Computed values

- AgHg2AlS4 [No. 40]: r2SCAN meta-GGA CBM effective mass 0.15 mₑ
- Al5GaN5P [R3]: DFT (PBEsol) CBM effective mass 0.25 mₑ